First-principles data

1. GaCuCl4 in P-42c: r2SCAN+rVV10 density 3.23 g/cm³, energy above competing phases -34 meV/atom, cohesive energy 3.22 eV/atom